Calculated properties

According to PBEsol+DMFT, AlTiO3 [Pnma, No. 62] (+4.5% (001) biaxial strain, out-of-plane dimension fixed) has a largest local d moment surviving at long times in the paramagnet of 0.975 μ_B and a largest instantaneous d-electron local moment of 1.317 μ_B.